ωB97M-V/C-PCM//B3LYP-D4 run on Si–O bond cleavage in Si(OH)3-OSiH3 (a cluster model of SiO2) by H3PO4 in aqueous solution, 3 further explicit waters, etchant at 1 mol/L, associative path (remark: this method missed its lab check) finished: ΔG(separated reactants → reactant complex) at 25 °C = 28.7 kJ/mol, activation free energy from the separated reactants to the first transition state (Si–O bond formation) at 25 °C = 39.6 kJ/mol, Gibbs free energy of the first intermediate (adduct) relative to the separated reactants at 25 °C = 36.4 kJ/mol, relative free energy at 25 °C of the adduct formed as the second intermediate, with the sum of the isolated reactants set to zero = 70.9 kJ/mol, relative Gibbs energy of the post-reaction complex (25 °C, separated reactants as zero) = 27.3 kJ/mol
ωB97M-V/SMD//B3LYP-D4 run on Zn–O bond scission in Zn(OH)(H2O)2–OIn(OH)2(H2O) by the OH⁻ ion in water (cluster model of In-, Ga-, Zn- or Sn-based oxides like IGZO or ITO), 3 further explicit waters, etchant at 1 mol/L, hydrolysis (remark: this method missed its lab check; includes the metal's uptake of water; the metal may hold too few waters; forms with a further bridge, which can be much lower, were left out) finished: ΔG(separated reactants → reactant complex) at 25 °C = -39.8 kJ/mol, free energy change from the separate reactants to the Zn-O bond-breaking transition state at 25 °C = 8.0 kJ/mol, relative Gibbs energy of the post-reaction complex (25 °C, separated reactants as zero) = -16.8 kJ/mol
ωB97M-V/C-PCM//B3LYP-D4 run on Si–N bond-breaking reaction of Si(NHSiH3)2(OH)-NHSiH3 (a cluster representing silicon nitride) with HF and H3PO4 in water, 3 further explicit waters, etchant at 1 mol/L, its parts already together, associative path (remark: this method missed its lab check) finished: ΔG(separated reactants → reactant complex) at 25 °C = 41.1 kJ/mol, activation free energy from the separated reactants to the first transition state (Si–O bond formation) at 25 °C = 52.8 kJ/mol, Gibbs free energy of the first intermediate (adduct) relative to the separated reactants at 25 °C = 21.8 kJ/mol, Gibbs free energy of the second transition state (H transfer) relative to the separated reactants at 25 °C = 42.2 kJ/mol, relative free energy at 25 °C of the adduct formed as the second intermediate, with the sum of the isolated reactants set to zero = 43.4 kJ/mol, ΔG‡(TS3) relative to separated reactants (Si–F formation + 2 H transfers, 25 °C) = 52.3 kJ/mol
LC-ωPBE-D3(BJ)/SMD//B3LYP-D4 run on the aqueous cleavage of the Si-Si bond of SiH2(SiH3)-SiH3 (a cluster model of silicon) by HO2⁻ (keeping its O-O bond), 3 further explicit waters, etchant at 1 mol/L, associative path (remark: this method missed its lab check) finished: ΔG(separated reactants → reactant complex) at 25 °C = 27.3 kJ/mol, activation free energy from the separated reactants to the first transition state (Si–O bond formation) at 25 °C = 33.9 kJ/mol, Gibbs free energy of the first intermediate (adduct) relative to the separated reactants at 25 °C = 27.9 kJ/mol, ΔG(IM2) relative to isolated reactants (bond cleaved, new group on central atom, T = 25 °C) = 73.3 kJ/mol, relative Gibbs energy of the post-reaction complex (25 °C, separated reactants as zero) = -50.8 kJ/mol
ωB97M-V/C-PCM//B3LYP-D4 run on aqueous cleavage of the Hf-O bond of Hf(OH)3-OZr(OH)3 (a cluster model of doped or mixed HfO2) by water, 3 further explicit waters, in pure water, hydrolysis (remark: this method missed its lab check; includes the metal's uptake of water; the metal may hold too few waters; forms with a further bridge, which can be much lower, were left out) finished: ΔG(separated reactants → reactant complex) at 25 °C = -112.0 kJ/mol, free energy change from the separate reactants to the Hf-O bond-breaking transition state at 25 °C = -42.8 kJ/mol, relative Gibbs energy of the post-reaction complex (25 °C, separated reactants as zero) = -43.5 kJ/mol
LC-ωPBE-D3(BJ)/SMD//B3LYP-D4 run on cleavage of the Si–O bond by aqueous F⁻ in the SiF3-OSi(OH)F2 cluster model of SiO2, 3 further explicit waters, etchant at 1 mol/L, associative path (remark: this method missed its lab check) finished: ΔG(separated reactants → reactant complex) at 25 °C = 12.2 kJ/mol, Gibbs free energy of the first intermediate (adduct) relative to the separated reactants at 25 °C = -36.9 kJ/mol, free energy of the second transition state (Si–F bond formation and hydrogen transfer) with respect to the isolated reactants at 25 °C = 7.7 kJ/mol, relative free energy at 25 °C of the adduct formed as the second intermediate, with the sum of the isolated reactants set to zero = 0.7 kJ/mol, Gibbs free energy of the third intermediate (adduct) relative to the separated reactants at 25 °C = -15.5 kJ/mol, relative Gibbs energy of the post-reaction complex (25 °C, separated reactants as zero) = -38.8 kJ/mol
ωB97M-V/SMD//B3LYP-D4 run on the aqueous cleavage of the Si-Cl bond of SiCl(OH)2-Cl by HF2⁻, 3 further explicit waters, etchant at 1 mol/L, associative path (remark: this method missed its lab check) finished: ΔG(separated reactants → reactant complex) at 25 °C = 1.6 kJ/mol, activation free energy from the separated reactants to the first transition state (Si–F bond formation) at 25 °C = 31.5 kJ/mol, Gibbs free energy of the intermediate (adduct) relative to the separated reactants at 25 °C = -20.3 kJ/mol, Gibbs free energy change ΔG on going from the separated reactants to the second TS (Si–Cl scission) at 25 °C = -15.3 kJ/mol, relative Gibbs energy of the post-reaction complex (25 °C, separated reactants as zero) = -72.6 kJ/mol
ωB97M-V/SMD//B3LYP-D4 run on acidic hydrolysis of Si(NHSiH3)(OSiH3)(OH)-NHSiH3 (a SiON cluster model) at the Si-N bond by H3O⁺ in aqueous solution, 3 further explicit waters, etchant at 1 mol/L, associative path (remark: this method missed its lab check) finished: ΔG(separated reactants → reactant complex) at 25 °C = 25.9 kJ/mol, activation free energy from the separated reactants to the first transition state (Si–O bond formation) at 25 °C = 45.9 kJ/mol, Gibbs free energy of the first intermediate (adduct) relative to the separated reactants at 25 °C = 31.5 kJ/mol, relative free energy at 25 °C of the adduct formed as the second intermediate, with the sum of the isolated reactants set to zero = 51.1 kJ/mol, Gibbs free energy of the third intermediate (adduct) relative to the separated reactants at 25 °C = 0.4 kJ/mol, G(TS4) − G(separated reactants) for Si-N cleavage at 25 °C = 22.3 kJ/mol
ωB97M-V/SMD//B3LYP-D4 run on aqueous cleavage of the Si-O bond of SiH-O at a corner of the cage Si4O6, whose other corners bear H (a cluster model of hydrogen silsesquioxane) by OH⁻, 3 further explicit waters, etchant at 1 mol/L, associative path (remark: this method missed its lab check) finished: ΔG(separated reactants → reactant complex) at 25 °C = 40.0 kJ/mol, Gibbs free energy of the first intermediate (adduct) relative to the separated reactants at 25 °C = 32.3 kJ/mol, relative free energy at 25 °C of the adduct formed as the second intermediate, with the sum of the isolated reactants set to zero = -33.0 kJ/mol, G_rel of the 3rd TS (Si-O bond-breaking step, T = 25 °C, zero at isolated reactants) = -25.6 kJ/mol, relative Gibbs energy of the post-reaction complex (25 °C, separated reactants as zero) = -90.1 kJ/mol
ωB97M-V/C-PCM//B3LYP-D4 run on reaction in which H2O2 oxidizes the Si-Si bond of the silicon model cluster Si(OH)3-SiH3 in water, 1 further explicit water, etchant at 1 mol/L, multistep oxidation (remark: this method missed its lab check) finished: ΔG(separated reactants → reactant complex) at 25 °C = 22.0 kJ/mol, free energy of TS1 with respect to the isolated reactants at 25 °C (Si–O formation with 2 H transfers) = 111.7 kJ/mol, Gibbs free energy of the intermediate (adduct) relative to the separated reactants at 25 °C = 56.7 kJ/mol, relative Gibbs energy of TS2 at 25 °C (forming Si-O, breaking Si-Si and O-O, transferring H, separated reactants = 0) = 95.1 kJ/mol, relative Gibbs energy of the post-reaction complex (25 °C, separated reactants as zero) = -533.9 kJ/mol
ωB97M-V/C-PCM//B3LYP-D4 run on acid-mediated hydrolysis of the silicon–chlorine bond by aqueous H3O⁺ on a halogen-etched silicon surface modeled as a SiH(SiH3)2–Cl cluster, 3 further explicit waters, etchant at 1 mol/L, direct path with no adduct (remark: this method missed its lab check; probably too high, as the hydronium must stay beside the bond) finished: ΔG(separated reactants → reactant complex) at 25 °C = 43.8 kJ/mol, ΔG‡ relative to separated reactants (Si-O forming, Si-Cl breaking, 25 °C) = 110.9 kJ/mol, relative Gibbs energy of the post-reaction complex (25 °C, separated reactants as zero) = 81.2 kJ/mol
LC-ωPBE-D3(BJ)/SMD//B3LYP-D4 run on breaking of the Ga-P bond in a cluster model of GaP, Ga(OH)2(H2O)-PH2, on reaction with OH⁻ in the aqueous phase, 1 further explicit water, etchant at 1 mol/L, hydrolysis (remark: this method missed its lab check; includes the metal's uptake of water; the metal may hold too few waters; with so few waters the separated reactants lie too high, so the etchant seems too reactive) finished: ΔG(separated reactants → reactant complex) at 25 °C = -73.2 kJ/mol, free energy ΔG at 25 °C of the first activated complex, in which Ga-O forms as Ga-P breaks, taking the separated reactants as zero = 34.2 kJ/mol, Gibbs energy of the intermediate relative to the separated reactants (with the bond broken and no new group other than water on the metal, 25 °C) = 6.5 kJ/mol, relative Gibbs energy of the post-reaction complex (25 °C, separated reactants as zero) = -88.0 kJ/mol
ωB97M-V/SMD//B3LYP-D4 run on Y–O bond cleavage in Y(OH)F(H2O)-OY(OH)2(H2O) (a cluster model of Y2O3) by HCl in aqueous solution, 3 further explicit waters, etchant at 1 mol/L, its parts already together, a path on which the metal first binds the new group (remark: this method missed its lab check; includes the metal's uptake of water; the metal may hold too few waters; forms with a further bridge, which can be much lower, were left out) finished: ΔG(separated reactants → reactant complex) at 25 °C = -120.3 kJ/mol, activation free energy from the separated reactants to the first transition state (Y–Cl bond formation) at 25 °C = -106.7 kJ/mol, relative Gibbs energy ΔG of the intermediate (bond uncleaved, incoming non-water group bound to the metal, 25 °C, separated reactants as zero) = -141.1 kJ/mol, Gibbs free energy change ΔG on going from the separated reactants to the second TS (Y–O scission) at 25 °C = -90.5 kJ/mol, relative Gibbs energy of the post-reaction complex (25 °C, separated reactants as zero) = -97.4 kJ/mol
LC-ωPBE-D3(BJ)/SMD//B3LYP-D4 run on the aqueous cleavage of the Ge-O bond of GeCl(OH)2-OGeH3 (a cluster model of GeO2) by F⁻, 3 further explicit waters, etchant at 1 mol/L, associative path (remark: this method missed its lab check) finished: ΔG(separated reactants → reactant complex) at 25 °C = 22.3 kJ/mol, activation free energy from the separated reactants to the first transition state (Ge–F bond formation) at 25 °C = 31.2 kJ/mol, Gibbs free energy of the first intermediate (adduct) relative to the separated reactants at 25 °C = 2.3 kJ/mol, Gibbs free energy of TS2 (Ge–O bond formation) relative to the separated reactants at 25 °C = 43.2 kJ/mol, relative free energy at 25 °C of the adduct formed as the second intermediate, with the sum of the isolated reactants set to zero = 33.1 kJ/mol, Gibbs energy ΔG of transition state 3 (involving 2 hydrogen transfers) at 25 °C referenced to the reactants at infinite separation = 64.1 kJ/mol
PBE0-D3(BJ)/SMD//B3LYP-D4 run on aqueous cleavage of the Si-O bond of Si(OH)-O at a corner of the prism Si6O9, on the edge between its two triangles, whose other corners bear H (a cluster model of SiO2) by OH⁻, 3 further explicit waters, etchant at 1 mol/L, associative path (remark: this method missed its lab check) finished: ΔG(separated reactants → reactant complex) at 25 °C = -28.0 kJ/mol, free energy of TS1 (Si–O formation with H transfer) relative to the isolated reactants at 25 °C = 41.9 kJ/mol, Gibbs free energy of the intermediate (adduct) relative to the separated reactants at 25 °C = -3.8 kJ/mol, Gibbs free energy change ΔG on going from the separated reactants to the second TS (Si–O scission) at 25 °C = 30.6 kJ/mol, relative Gibbs energy of the post-reaction complex (25 °C, separated reactants as zero) = -36.8 kJ/mol
r2SCAN-D4/SMD//B3LYP-D4 run on W–O bond cleavage in WO2(OH)-OWO2OH (a cluster model of WO3) by HBr in aqueous solution, 3 further explicit waters, etchant at 1 mol/L, its parts already together, a path on which the metal first binds the new group (remark: this method missed its lab check; includes the metal's uptake of water; the metal may hold too few waters; forms with a further bridge, which can be much lower, were left out) finished: ΔG(separated reactants → reactant complex) at 25 °C = -21.0 kJ/mol, activation free energy from the separated reactants to the first transition state (W–Br bond formation) at 25 °C = 33.4 kJ/mol, relative Gibbs energy ΔG of the intermediate (bond uncleaved, incoming non-water group bound to the metal, 25 °C, separated reactants as zero) = -8.3 kJ/mol, Gibbs free energy change ΔG on going from the separated reactants to the second TS (W–O scission) at 25 °C = 16.3 kJ/mol, relative Gibbs energy of the post-reaction complex (25 °C, separated reactants as zero) = 1.8 kJ/mol
PBE0-D3(BJ)/SMD//B3LYP-D4 run on H3O⁺-mediated Si–O bond hydrolysis in SiF3–OSi(OH)3 (SiO2 cluster model) in aqueous solution, 3 further explicit waters, etchant at 1 mol/L, associative path (remark: this method missed its lab check; probably too high, as the hydronium must stay beside the bond) finished: ΔG(separated reactants → reactant complex) at 25 °C = 31.5 kJ/mol, activation free energy from the separated reactants to the first transition state (Si–O bond formation) at 25 °C = 53.3 kJ/mol, Gibbs free energy of the first intermediate (adduct) relative to the separated reactants at 25 °C = 41.4 kJ/mol, ΔG(separated reactants → TS2) at 25 °C with 2 H transfers in TS2 = 50.3 kJ/mol, relative free energy at 25 °C of the adduct formed as the second intermediate, with the sum of the isolated reactants set to zero = 52.2 kJ/mol, Gibbs energy ΔG of transition state 3 (hydrogen transfer step) with respect to infinitely separated reactants at 25 °C = 65.0 kJ/mol
PBE0-D3(BJ)/SMD//B3LYP-D4 run on breaking of the Si-Ge bond in a cluster model of SiGe, SiH(GeH3)F-GeH3, on reaction with OH⁻ in the aqueous phase, 3 further explicit waters, etchant at 1 mol/L, associative path (remark: this method missed its lab check) finished: ΔG(separated reactants → reactant complex) at 25 °C = 41.1 kJ/mol, Gibbs free energy of the first intermediate (adduct) relative to the separated reactants at 25 °C = -18.5 kJ/mol, Gibbs free energy change ΔG on going from the separated reactants to the second TS (Si–Ge scission) at 25 °C = -7.6 kJ/mol, ΔG(IM2) relative to isolated reactants (bond cleaved, new group on central atom, T = 25 °C) = -13.0 kJ/mol, Gibbs energy ΔG of transition state 3 (hydrogen transfer step) with respect to infinitely separated reactants at 25 °C = -12.3 kJ/mol, relative Gibbs energy of the post-reaction complex (25 °C, separated reactants as zero) = -84.1 kJ/mol
DLPNO-CCSD(T)/CBS//B3LYP-D4 plus ωB97M-V/SMD solvation run on the aqueous cleavage of the Si-H bond of SiH(SiH3)2-H (a cluster model of silicon) by F⁻ with NH4⁺, 3 further explicit waters, etchant at 1 mol/L, its parts already together, associative path (remark: this method missed its lab check) finished: ΔG(separated reactants → reactant complex) at 25 °C = 29.6 kJ/mol, activation free energy from the separated reactants to the first transition state (Si–F bond formation) at 25 °C = 81.1 kJ/mol, Gibbs free energy of the intermediate (adduct) relative to the separated reactants at 25 °C = 72.9 kJ/mol, ΔG(separated reactants → TS2) for Si–H bond cleavage with transfer of H at 25 °C = 108.0 kJ/mol, relative Gibbs energy of the post-reaction complex (25 °C, separated reactants as zero) = 6.1 kJ/mol
r2SCAN-D4/SMD//B3LYP-D4 run on Si–C cleavage reaction Si(OSiH3)3–CH3 + H2O in aqueous solution (ethylenediamine-assisted, cluster model of low-k OSG), 3 further explicit waters, etchant at 1 mol/L, associative path (remark: this method missed its lab check) finished: ΔG(separated reactants → reactant complex) at 25 °C = 30.9 kJ/mol, free energy of TS1 (Si–O formation with H transfer) relative to the isolated reactants at 25 °C = 69.5 kJ/mol, Gibbs free energy of the intermediate (adduct) relative to the separated reactants at 25 °C = 48.7 kJ/mol, ΔG of TS2 vs. separated reactants (Si–C cleavage + H transfer, 25 °C) = 147.4 kJ/mol, relative Gibbs energy of the post-reaction complex (25 °C, separated reactants as zero) = -81.8 kJ/mol
r2SCAN-D4/SMD//B3LYP-D4 run on acid hydrolysis of the P–F bond in [PH(O)2–F]⁻ by H3O⁺ in aqueous solution, 3 further explicit waters, etchant at 1 mol/L, associative path (remark: this method missed its lab check; probably too high, as the hydronium must stay beside the bond) finished: ΔG(separated reactants → reactant complex) at 25 °C = -3.8 kJ/mol, free energy of TS1 (P–O formation with H transfer) relative to the isolated reactants at 25 °C = 79.3 kJ/mol, Gibbs free energy of the first intermediate (adduct) relative to the separated reactants at 25 °C = 81.0 kJ/mol, relative free energy at 25 °C of the adduct formed as the second intermediate, with the sum of the isolated reactants set to zero = 51.3 kJ/mol, ΔG‡(TS3) relative to separated reactants (P–F scission + 2 H transfers, 25 °C) = 64.3 kJ/mol, relative Gibbs energy of the post-reaction complex (25 °C, separated reactants as zero) = -14.2 kJ/mol
DLPNO-CCSD(T)/CBS//B3LYP-D4 plus ωB97M-V/SMD solvation run on Si–C bond cleavage in the low-k organosilicate cluster model Si(OH)3–CH3 by F⁻ with NH4⁺ in aqueous solution, 3 further explicit waters, etchant at 1 mol/L, its parts already together, associative path (remark: this method missed its lab check) finished: ΔG(separated reactants → reactant complex) at 25 °C = 16.9 kJ/mol, activation free energy from the separated reactants to the first transition state (Si–F bond formation) at 25 °C = 60.6 kJ/mol, Gibbs free energy of the intermediate (adduct) relative to the separated reactants at 25 °C = 43.6 kJ/mol, ΔG of TS2 vs. separated reactants (Si–C cleavage + H transfer, 25 °C) = 167.4 kJ/mol, relative Gibbs energy of the post-reaction complex (25 °C, separated reactants as zero) = -68.4 kJ/mol
DLPNO-CCSD(T)/CBS//B3LYP-D4 plus ωB97M-V/SMD solvation run on aqueous-phase H2O2 oxidation of the Si-H bond in SiH2F-H, 3 further explicit waters, etchant at 1 mol/L, multistep oxidation (remark: this method missed its lab check) finished: ΔG(separated reactants → reactant complex) at 25 °C = 27.5 kJ/mol, Gibbs free energy of the first intermediate (adduct) relative to the separated reactants at 25 °C = 23.8 kJ/mol, ΔG(separated reactants → TS2) at 25 °C with 2 H transfers in TS2 = 62.7 kJ/mol, relative free energy at 25 °C of the adduct formed as the second intermediate, with the sum of the isolated reactants set to zero = 51.0 kJ/mol, Gibbs energy of the third transition state relative to the separated reactants (Si-O forms, H-O forms, Si-H breaks and O-O breaks, 25 °C) = 106.2 kJ/mol, relative Gibbs energy of the post-reaction complex (25 °C, separated reactants as zero) = -438.9 kJ/mol
LC-ωPBE-D3(BJ)/SMD//B3LYP-D4 run on the aqueous cleavage of the Si-N bond of Si(NH2)3-NHSiF3 (a cluster model of silicon nitride) by HF, 3 further explicit waters, etchant at 1 mol/L, associative path (remark: this method missed its lab check) finished: ΔG(separated reactants → reactant complex) at 25 °C = 4.7 kJ/mol, activation free energy from the separated reactants to the first transition state (Si–F bond formation) at 25 °C = 16.9 kJ/mol, Gibbs free energy of the first intermediate (adduct) relative to the separated reactants at 25 °C = -56.2 kJ/mol, relative free energy at 25 °C of the adduct formed as the second intermediate, with the sum of the isolated reactants set to zero = -17.7 kJ/mol, free energy of the third transition state (Si–O bond forming, hydrogen transfer) with respect to the isolated reactants at 25 °C = 32.0 kJ/mol, Gibbs free energy of the third intermediate (adduct) relative to the separated reactants at 25 °C = -64.4 kJ/mol